Computed values

P42/mnm RuO2(110) on P4/nmm SnO(001); r2SCAN+rVV10 with HSE06 band edges (remark: this method failed a lab check: a barrier's change between two metals on one substrate); Schottky barrier height for electrons: -0.05 eV; Schottky barrier height for holes: 0.29 eV
Pt(001) on SiO2(0001) (quartz structure); r2SCAN+rVV10 with HSE06 band edges; Schottky barrier height for electrons: 3.32 eV [observed: Pt on SiO2 (amorphous): Schottky barrier for electrons 4.3 eV (film, 300 K, photoelectric threshold, metal into oxide, internal photoemission)]
CuPd(110) on LiNbO3(11−20) (lithium niobate structure); r2SCAN+rVV10 with HSE06 band edges; Schottky barrier height for electrons: 1.07 eV
indium monoselenide (0001) (R3m) contacted by NdMg₂(111) (Fd3̄m); r2SCAN+rVV10 with HSE06 band edges (remark: this method failed a lab check: a barrier's change between two metals on one substrate; 4f levels left out); Schottky barrier height for electrons: 0.46 eV; Schottky barrier height for holes: 0.67 eV
zinc/InGaAs₂(110) contact; r2SCAN with HSE06 band edges (remark: this method failed a lab check: a barrier's change between two contacts on one III–V crystal; this method failed a lab check: a barrier's change between two nitrides or other such compounds on Si or Ge); Schottky barrier height for electrons: 0.07 eV; Schottky barrier height for holes: 0.45 eV
ScZn on GaP(001); r2SCAN with HSE06 band edges (remark: this method failed its lab check); Schottky barrier height for electrons: 1.00 eV; Schottky barrier height for holes: 1.23 eV
silver aluminum telluride (101) (I4̄2d) contacted by bismuth(011̄2) (R3̄m); r2SCAN+rVV10 with HSE06 band edges (remark: this method failed a lab check: a barrier's change between two metals on one substrate); Schottky barrier height for electrons: 1.49 eV; Schottky barrier height for holes: 0.47 eV
PdCu₃/InAlP₂(001) contact; r2SCAN with HSE06 band edges (remark: this method failed its lab check); Schottky barrier height for electrons: 1.14 eV; Schottky barrier height for holes: 1.09 eV